Calculated properties

According to HSE06 ΔSCF on r2SCAN+rVV10 geometries, an N atom (bonded to H and 2 C, and to Al of the surface) of intact adsorbed HNEt2 on clean α-Al2O3(0001) (adsorbed at an areal density of 0.73/nm²) (remark: not checked against measurements) has a core-level N 1s binding-energy shift (relative to N bonded to H and 2 C in gaseous HNEt2) of 1.42 eV.

At the PBEsol ΔSCF on r2SCAN geometries level, Li on Al's site next to Si on Al's site in wurtzite AlN in P63mc (charge -1, atom: N with 1 Si at 1.70 Å, 2 Al at 1.86 to 1.87 Å and 1 Li at 2.10 Å, 1.7 Å from the defect) (remark: such values missed their lab check) shows a binding-energy shift of the N 1s photoemission peak from its position in the defect-free material of -0.70 eV.